DFT results

InGaZnO4 quenched into the amorphous state at 3 K ps⁻¹, O atom (bonded to 1 In, 1 Ga and 2 Zn; 3.73 Å from the defect) at an O vacancy (charge 0; the missing O was bonded to 1 In, 1 Ga and 2 Zn; nearest metals Ga at 1.6 Å, Zn at 1.9 Å, Zn at 2.5 Å, In at 2.5 Å and Ga at 3.5 Å) / DFT (r2SCAN) (remark: not checked against measurements; a learned potential made the glass; with the core hole its sign may differ) / initial-state O 1s binding-energy shift (relative to its element's mean in the defect-free film) -0.27 eV / initial-state O 1s binding-energy shift (relative to the same atom without the defect) -0.23 eV